First-principles data

[r2SCAN-D4//ωB97X-D3(BJ)] the gas-phase dissociative ionization e⁻ + SOBr → SBr⁺ + O + 2 e⁻ (remark: not checked against measurements): thermochemical threshold E_th(0 K) = 14.15 eV
[CCSD(T)//ωB97X-D3(BJ)] ionizing collision of an electron with a free SiHI2 molecule producing SiI2 + H⁺ + 2e (remark: not checked against measurements): thermochemical threshold E_th(0 K) = 15.70 eV
[PBE0-D3(BJ)//ωB97X-D3(BJ)] reaction SnCl3(OAc)(g) + e⁻ → SnCl2(OAc)(g) + Cl⁻(g) (remark: not checked against measurements): thermochemical threshold E_th(0 K) = -0.08 eV
[PBE0-D3(BJ)//ωB97X-D3(BJ)] dissociative ionization of gaseous (CF3)2CO by electron impact to give CF3CO + CF3⁺ + 2 e⁻, parent molecule: hexafluoroacetone: thermochemical threshold E_th(0 K) = 12.42 eV